At the HSE06 + SOC level, p-type conduction in orthorhombic AgBaLaS₂Te in Cmcm, orthorhombic shows a S (600 K, doping 1e+18 cm⁻³) of 598 μV K⁻¹, a S (600 K, doping 1e+19 cm⁻³) of 400 μV K⁻¹, a S (600 K, doping 1e+20 cm⁻³) of 204 μV K⁻¹ and a S (600 K, doping 1e+21 cm⁻³) of 48 μV K⁻¹.

At the r2SCAN level, orthorhombic AlCsF₆Pd in Pnma, orthorhombic shows an average Cs vibrational frequency ωav of 52 cm-1, an average Pd vibrational frequency ωav of 163 cm-1, an average Al vibrational frequency ωav of 462 cm-1 and an average F vibrational frequency ωav of 304 cm-1.

At the r²SCAN+U level, SrCoF4 in I41/a (remark: without LO-TO splitting) shows an ω_max(Γ) of 464 cm-1.

According to r²SCAN+rVV10 and r²SCAN, trigonal antimony telluride in P3̄m1, trigonal has a vibrational frequency with the highest IR intensity of 73 cm-1, a band strength A of the most intense IR absorption of 3515 km/mol, a total IR intensity of 3691 km/mol and a frequency of the highest polar LO mode of 168 cm-1.

According to r2SCAN, tetragonal Au₂Ti in I4/mmm, tetragonal (remark: has imaginary modes) has a minimum phonon frequency (negative if imaginary) of -29 cm-1 and a frequency of the highest phonon mode of 251 cm-1.

At the r2SCAN level, CuMg2(PO4)2 in P-1 (at 600 K) shows a phonon thermal conductivity along the a axis of 7.1 W m⁻¹ K⁻¹, a κph ∥ b of 5.9 W m⁻¹ K⁻¹ and a LTC along the c-axis of 5.1 W m⁻¹ K⁻¹.

According to r2SCAN, rhombohedral In₂O₆ScY in R3, rhombohedral (remark: signs depend on the cell's orientation) has a r33 (ionic) of 2.56 pm/V, a r11 (ionic) of -0.51 pm/V, a r22 (ionic) of -0.66 pm/V, a r51 (ionic) of -0.06 pm/V, a r41 (ionic) of 0.03 pm/V and a r13 (ionic) of 0.21 pm/V.

According to r²SCAN + SOC, monoclinic CdCu₂GeSTe₃ in Cm, monoclinic (remark: The undoped crystal's own electrons and holes change the coefficient by 10 μV/K or more up to 10¹⁸ per cm³ at 300 K, up to 10¹⁹ at 600 K and up to 10²⁰ at 900 K, and the second set's often at heavier doping and lower temperature too. Those values, of which some even have their sign reversed, hang on the gap, and on giving electrons and holes the same relaxation time. r2SCAN usually makes a gap too narrow. HSE06 gives these bands a gap of 0.66 eV) has an intrinsic charge-carrier density (ni, 300 K) of 2.6e+17 cm^-3, an intrinsic charge-carrier density (ni, 600 K) of 3.9e+18 cm^-3 and an intrinsic charge-carrier density (ni, 900 K) of 1.5e+19 cm^-3.

According to r2SCAN, orthorhombic B₆Nb₅ in Cmmm, orthorhombic has an average linear thermal expansion coefficient at room temperature of 5.2 ppm/°C, an average linear CTE (300–1000 K) of 6.6 ppm/°C, an αL (full QHA, 300 K) of 5.4 ppm/°C, a thermodynamic Gruneisen parameter (300 K) of 1.56, a (∂P/∂T)_V at room temperature of 4.3 MPa/K and a volumetric expansion from zero-point vibrations relative to the static lattice of 0.63 % of volume.

According to r²SCAN + SOC, holes in CuPSe in Pnma (remark: The undoped crystal's own electrons and holes change the coefficient by 10 μV/K or more up to 10²¹ per cm³ at 300 K, up to 10²¹ at 600 K and up to 10²¹ at 900 K, and the second set's often at heavier doping and lower temperature too. Those values, of which some even have their sign reversed, hang on the overlap, and on giving electrons and holes the same relaxation time. r2SCAN can close a real gap) has a S (900 K, doping 1e+18 cm⁻³) of -19 μV K⁻¹, a S (900 K, doping 1e+19 cm⁻³) of -19 μV K⁻¹, a S (900 K, doping 1e+20 cm⁻³) of -15 μV K⁻¹ and a S (900 K, doping 1e+21 cm⁻³) of 28 μV K⁻¹.

According to r²SCAN+U, tetragonal F₆Mn₂Zn in P4₂/mnm, tetragonal has a calculated direct band gap of 3.62 eV.

At the r²SCAN+rVV10 and r²SCAN level, Sr2MgSbAs in Cmc21 shows a position of the strongest Raman peak of 137 cm-1, a % of total integrated Raman intensity in the dominant peak of 22, a Raman efficiency of the strongest peak of 570 ×10⁻⁹ per cm per sr, a combined scattering efficiency of all Raman-active modes of 2600 ×10⁻⁹ per cm per sr and an orientationally averaged clamped-ion permittivity of 7.99.